crystal; symmetry; system; method; remark; result
HgInPSe; #160; -; PBEsol; -; "elastic tensor component C44 19.45 GPa; Voigt-Reuss-Hill Poisson ratio ν_VRH 0.331; vL (polycrystal) 3.674 km/s; aggregate shear-wave velocity VS 1.849 km/s; elastic-constant Debye temperature TD 206.0 K"
Ca3Au2AgIn3; P31m; -; r2SCAN; -; "unit-cell edge length a 7.973 Å; c-axis lattice parameter 3.875 Å"
HfVZrCrN₄; #25; -; HISS; -; calculated bandgap energy 0.00 eV
hexagonal CsVCl₃(112̄0); -; 10.8 Å thick layer; r2SCAN+rVV10; "not the ground state; doubtful: it includes the strain energy of another functional's geometry"; surface energy 0.27 J/m²